Calculated properties

| Compound | System | Functional | Remark | Result |
|---|---|---|---|---|
| thermal ALD of TiSi on Si-terminated TiSi(210) (axes b < c < a) from Ti(CH3)2Cp2, then SiH2I2 | doses: 10 Pa for 2 s then 100 Pa for 10 s, with 5 s purges | a mean-field microkinetic model on r2SCAN+rVV10//rev-vdW-DF2 (worse than guessing on published processes) | this model missed its lab check; growth from the precursor alone may be false; the model has no sink for the precursor's carbon, so any that stays limits growth; some by-products' volatility is assumed; no growth of TiSi, with solid C favoured; that may be false, as this functional puts deposition too far uphill | net Si GPC at 300 °C 0.00 atoms/nm²; net Ti GPC at 300 °C 0.00 atoms/nm² |
| thermal ALD of ZrSi2 on Si-terminated ZrSi2(021) (axes c < a < b) from ZrF4, then Si3H8 | doses: 10 Pa for 2 s then 100 Pa for 10 s, with 5 s purges | a mean-field microkinetic model on r2SCAN+rVV10//rev-vdW-DF2 (worse than guessing on published processes) | this model missed its lab check; some by-products' volatility is assumed; no growth of ZrSi2; that may be false, as this functional puts deposition too far uphill | net Si GPC at 200 °C 0.00 atoms/nm²; net Zr GPC at 200 °C 0.00 atoms/nm²; net Si GPC at 300 °C 0.045 atoms/nm²; net Zr GPC at 300 °C 0.022 atoms/nm² |
| thermal ALD of TaSi2 on Si-terminated TaSi2(10-12) from Ta(CH3)3Cl2, then SiCl4, then H2 | doses: 10 Pa for 2 s then 100 Pa for 10 s then 100 Pa for 10 s, with 5 s purges | a mean-field microkinetic model on optB88-vdW//rev-vdW-DF2 (worse than guessing on published processes) | this model missed its lab check; the model has no sink for the precursor's carbon, so any that stays limits growth; some by-products' volatility is assumed; saturation is unsure, as dense layers rebuild the surface; no growth of TaSi2, with solid TaC favoured; that may be false, as this functional puts deposition too far uphill | net Si GPC at 100 °C -0.0063 atoms/nm²; net Ta GPC at 100 °C 0.00 atoms/nm² |
| thermal-mode ALD of NiSi, step 1 Ni(PF₃)₄, step 2 Si₂Cl₆, step 3 H₂, on the NiSi(111) growth surface with both Ni and Si in the terminating layer | doses: 10 Pa for 2 s then 100 Pa for 10 s then 100 Pa for 10 s, with 5 s purges | a mean-field microkinetic model on rev-vdW-DF2 (worse than guessing on published processes) | this model missed its lab check; no growth of NiSi; that may be false, as this functional puts deposition too far uphill | net Si GPC at 100 °C 0.0076 atoms/nm²; net Si GPC at 200 °C 0.0060 atoms/nm² |
| thermal ALD of TiSi2 on Si-terminated C54-TiSi2(111) from TiCpCl3, then Si2Cl6, then H2 | doses: 10 Pa for 2 s then 100 Pa for 10 s then 100 Pa for 10 s, with 5 s purges | a mean-field microkinetic model on optB88-vdW//rev-vdW-DF2 (worse than guessing on published processes) | this model missed its lab check; the model has no sink for the precursor's carbon, so any that stays limits growth; saturation is unsure, as dense layers rebuild the surface; no growth of TiSi2, with solid TiCl3 favoured; that may be false, as this functional puts deposition too far uphill | net Si GPC at 100 °C -0.0050 atoms/nm² |